Within DFT-r2SCAN, HfPd3Au2 (Cmmm) is found to have a ρλ along the worst axis of 30.7 ×10⁻¹⁶ Ω m².
Within DFT-r2SCAN, Ga3ZnPd4Sr2 (No. 115) is found to have a shear modulus of 19.2 GPa, a modulus of elasticity of 53.6 GPa, a Poisson's coefficient ν of 0.40, a theoretical density of 7.32 g/cm^3, a bulk modulus of 86.3 GPa and a Ranganathan–Ostoja-Starzewski anisotropy index of 1.9.